crystal	case	theory	remark	isotropic C-13 hyperfine coupling of the atom with the most spin (charge state +2) [MHz]
C on Si's site with added H near the interface of nitrided SiO2 on the polar faces of 4H-SiC	0.7 Å into the 4H-SiC from interface 1, the Si face, (0001), of 4H-SiC against nitrided SiO2	HSE06	one site in one model; the passivant doesn't stay bonded at the defect; its depth differs with its charge; this method missed its lab check	97.6